DFT results

DFT (r2SCAN) predicts that a free-standing [100] NW (diameter 0.57 nm) of WSi2 in No. 139 (6-atom W2Si4 repeat unit) (remark: partly reconstructed from the ideal cut) has an average relaxation-induced bond strain with respect to the ideal as-cut geometry of 0.3 % and a max. NW cross-sectional width (nucleus to nucleus) of 4.8 Å.

DFT (r2SCAN) gives a free-standing [100] NW (diameter 0.95 nm) of TiSi2 in No. 70 (a shortest and c longest, Ti8Si16 per period, 24 atoms in total) (remark: partly reconstructed from the ideal cut; magnetic here, unlike the bulk, perhaps spuriously) an average relaxation-induced bond strain with respect to the ideal as-cut geometry of 0.2 % and a max. NW cross-sectional width (nucleus to nucleus) of 8.1 Å.

DFT (r2SCAN) predicts that a free-standing [110] NW (diameter 0.81 nm) of CoSi in No. 198 (30-atom Co15Si15 repeat unit) (remark: magnetic here, unlike the bulk, perhaps spuriously) has an average relaxation-induced bond strain with respect to the ideal as-cut geometry of -1.2 % and a max. NW cross-sectional width (nucleus to nucleus) of 7.4 Å.

DFT (r2SCAN) gives a free-standing [100] NW (diameter 1.15 nm) of RhSi in No. 198 (38-atom Rh19Si19 repeat unit) an average relaxation-induced bond strain with respect to the ideal as-cut geometry of -1.1 % and a max. NW cross-sectional width (nucleus to nucleus) of 10.8 Å.